Q: What does PET-MAD-S 1.6 (machine-learned potential) give for La2Au3Sb (Pmm2) (+1% (001) biaxial strain)?
A: The strain-induced change in total energy is 1.253 meV atom⁻¹ and the mean in-plane stress (negative in compression) is 0.771 GPa.

Task: estimate the rev-vdW-DF2 result for HfSSe (P3m1) (+3% (0001) biaxial strain).
Answer: strain-induced change in total energy 18.91 meV atom⁻¹ and mean in-plane stress (negative in compression) 4.084 GPa

Task: estimate the PET-OMat-S (machine-learned potential) result for FeCo2Sn3 (Cmmm) ([100] axis strained by +1%, remaining dimensions unchanged).
Answer: strain-induced change in total energy 0.730 meV atom⁻¹ and uniaxial normal stress (compression negative) 1.308 GPa

Task: estimate the DFT-PBEsol result for Sn5SSe2Te2 (Imm2) (+1% biaxial strain in the (100) plane).
Answer: strain-induced change in total energy 1.322 meV atom⁻¹ and mean in-plane stress (negative in compression) 0.807 GPa